| Crystal | System | Theory | Remark | ΔE<sub>seg</sub> for the most stable segregation site, bulk Ir substitutional reference (negative = attractive) [eV] |
|---|---|---|---|---|
| Sn solute at the Σ5(310)[001] STGB in fcc Ir | 1 solute atom per 0.94 nm² | PBEsol | the same calculation in r2SCAN missed its lab check | -1.25 |